{"compound": "ScAl2GaO6", "space_group": "R3", "system": "+2.25% shear strain between [1-100] and [0001]", "method": "DFT-PBEsol", "effective mass of electrons [m_0]": 0.44}
{"compound": "ordered Sn0.5Si0.5O2", "space_group": "I41md", "method": "TPSS", "effective mass of electrons [m_0]": 0.29}